* H-terminated Si(111) (one H per surface Si atom), etch step (*Si)3Si• + SF4(g) → (*Si)3SiF + SF3(g) (the dangling bond taking F from SF4), 1.15 nm² surface cell: r2SCAN+rVV10 ZPE correction to Ea (adsorbed state → TS) -0.04 eV, zero-point correction to the barrier measured from the separated reactants -0.03 eV, zero-point vibrational energy (ZPVE) correction to the pre-reaction adsorption energy 0 eV